At the DFT-PBE level, tetragonal CoCu2 (001) (I4/mmm, No. 139) (22.5 Å thin film) shows a ⟨d_NN⟩ of 2.493 angstrom, a z_max − z_min of the slab's atomic positions of 20.47 angstrom and a minimum interatomic distance of 2.493 angstrom. At the DFT-PBE level, ferroelectric LN (11-20) (R3c, No. 161) (10.4 Å thin film) shows a ⟨d_NN⟩ of 1.884 angstrom, a z_max − z_min of the slab's atomic positions of 9.799 angstrom and a minimum interatomic distance of 1.778 angstrom. According to DFT-PBEsol, a (010) slab of ordered Mg0.5Zn0.5O (approximately 11 Å in thickness, {10-10}-oriented in the parent hexagonal frame, copper in place of the outermost magnesium) has a ⟨d_NN⟩ of 1.913 angstrom, an out-of-plane distance between the outermost atoms of 9.242 angstrom and a distance from a substituted site to the nearest host atom in the film of 1.837 angstrom. According to DFT-PBE, monoclinic Si2CGe (010) (Cm, No. 8) (5.2 Å thin film) has a ⟨d_NN⟩ of 2.007 angstrom, a z_max − z_min of the slab's atomic positions of 4.635 angstrom and a minimum interatomic distance of 1.799 angstrom. At the DFT-r2SCAN level, the (100) surface of BiSi2NbO8 (I-4m2) (6.8 Å film) shows a ⟨d_NN⟩ of 1.714 angstrom, a z_max − z_min of the slab's atomic positions of 5.883 angstrom and a minimum interatomic distance of 1.592 angstrom. At the PBE+D3(BJ) level, a two-dimensional crystal of monoclinic HfZrSe2Te2 (Pm, No. 6) (1 ML) shows a ⟨d_NN⟩ of 2.738 angstrom, an out-of-plane distance between the outermost atoms of 3.391 angstrom, an a-axis lattice constant of 3.821 angstrom and a unit-cell edge length b of 6.612 angstrom. According to DFT-PBEsol, a (001) slab of tricobalt tetraselenide (t ≈ 11 Å, outermost Se atoms replaced with Te) has a ⟨d_NN⟩ of 2.303 angstrom, an out-of-plane distance between the outermost atoms of 10.27 angstrom and a distance from a substituted site to the nearest host atom in the film of 2.418 angstrom. At the DFT-PBE level, a two-dimensional crystal of Mn2SbPSe6 shows a ⟨d_NN⟩ of 2.439 angstrom, an out-of-plane distance between the outermost atoms of 3.559 angstrom, an a-axis lattice constant of 6.518 angstrom, a P–neighbour distance averaged over the 4 closest atoms of 2.368 angstrom and a Sb–neighbour distance averaged over the 4 closest atoms of 2.705 angstrom. At the DFT (LDA) level, NiAs-type SnCu (10-10) (P63/mmc, No. 194) (10.6 Å thin film) shows a ⟨d_NN⟩ of 2.534 angstrom, a z_max − z_min of the slab's atomic positions of 8.997 angstrom and a minimum interatomic distance of 2.460 angstrom. At the DFT (LDA) level, face-centered cubic aluminum (001) (4.0 Å thin film) shows a ⟨d_NN⟩ of 2.817 angstrom, a z_max − z_min of the slab's atomic positions of 2.062 angstrom and a minimum interatomic distance of 2.817 angstrom. According to DFT-PBEsol, the (110) surface of L10 TiGa (P4/mmm) (9.8 Å film) has a ⟨d_NN⟩ of 2.741 angstrom, a z_max − z_min of the slab's atomic positions of 7.923 angstrom and a minimum interatomic distance of 2.716 angstrom. At the PBE+D3(BJ) level, a two-dimensional crystal of monoclinic SnGeSb4Te8 (Cm, No. 8) (1 ML) shows a ⟨d_NN⟩ of 2.970 angstrom, an out-of-plane distance between the outermost atoms of 11.23 angstrom, an a-axis lattice constant of 4.243 angstrom and a unit-cell edge length b of 7.356 angstrom. At the DFT-PBEsol level, trigonal EuZn2P2 (11-20) (P-3m1, No. 164) (8.0 Å thin film) shows a ⟨d_NN⟩ of 2.472 angstrom, a z_max − z_min of the slab's atomic positions of 6.185 angstrom and a minimum interatomic distance of 2.352 angstrom. At the PBE+D3(BJ) level, a two-dimensional crystal of orthorhombic Cu2WS2Se2 (Fmm2, No. 42) (2 layers thick) shows a ⟨d_NN⟩ of 2.298 angstrom, an out-of-plane distance between the outermost atoms of 7.862 angstrom and an average interlayer spacing of 5.123 angstrom. According to DFT-PBE, the (100) surface of In2AlAs2Sb (Imm2) (4.4 Å film) has a ⟨d_NN⟩ of 2.569 angstrom, a z_max − z_min of the slab's atomic positions of 3.029 angstrom and a minimum interatomic distance of 2.422 angstrom. At the DFT-PBEsol level, rhombohedral Cd3HgSeTe3 (11-20) (R3m, No. 160) (11.3 Å thin film) shows a ⟨d_NN⟩ of 2.720 angstrom, a z_max − z_min of the slab's atomic positions of 9.737 angstrom and a minimum interatomic distance of 2.586 angstrom. At the PBE+D3(BJ) level, a sheet of NbSnS4 (P2/m) (1 layer) shows a ⟨d_NN⟩ of 2.498 angstrom, an out-of-plane distance between the outermost atoms of 2.917 angstrom, an a-axis lattice constant of 3.506 angstrom and a unit-cell edge length b of 6.420 angstrom. According to rev-vdW-DF2, a two-dimensional crystal of trigonal cobalt iodide (P-3m1, No. 164) (2 layers thick) has a ⟨d_NN⟩ of 2.649 angstrom, an out-of-plane distance between the outermost atoms of 9.197 angstrom and an average interlayer spacing of 6.288 angstrom. According to DFT-PBE, orthorhombic Hf2PbSi (100) (Pmn21, No. 31) (7.9 Å thin film) has a ⟨d_NN⟩ of 2.739 angstrom, a z_max − z_min of the slab's atomic positions of 6.649 angstrom and a minimum interatomic distance of 2.658 angstrom. At the DFT-PBEsol level, a (100) slab of BaZn2Sn2 (t ≈ 7 Å, outermost Ba atoms replaced with Rb) shows a ⟨d_NN⟩ of 2.877 angstrom, an out-of-plane distance between the outermost atoms of 5.490 angstrom and a distance from a substituted site to the nearest host atom in the film of 3.753 angstrom. According to DFT-PBE, the (010) surface of MgCdZn2Te4 (Cm) (4.5 Å film) has a ⟨d_NN⟩ of 2.645 angstrom, a z_max − z_min of the slab's atomic positions of 2.944 angstrom and a minimum interatomic distance of 2.588 angstrom. At the DFT-PBEsol level, orthorhombic NbMo5 (010) (Cmmm, No. 65) (8.9 Å thin film) shows a ⟨d_NN⟩ of 2.662 angstrom, a z_max − z_min of the slab's atomic positions of 6.818 angstrom and a minimum interatomic distance of 2.642 angstrom. According to DFT-PBE, hexagonal ordered Hf0.5Ti0.5N (11-20) (P-6m2, No. 187) (4.6 Å thin film) has a ⟨d_NN⟩ of 2.016 angstrom, a z_max − z_min of the slab's atomic positions of 2.963 angstrom and a minimum interatomic distance of 1.926 angstrom. At the DFT-r2SCAN level, monoclinic InGaAl2N4 (010) (Cm, No. 8) (4.8 Å thin film) shows a ⟨d_NN⟩ of 1.871 angstrom, a z_max − z_min of the slab's atomic positions of 3.507 angstrom and a minimum interatomic distance of 1.795 angstrom.